Computed values

- C7H6P2 (P21): LDA electron band mass 2.64 mₑ
- AuAsSe4 (C2/c): LDA electron band mass 0.61 mₑ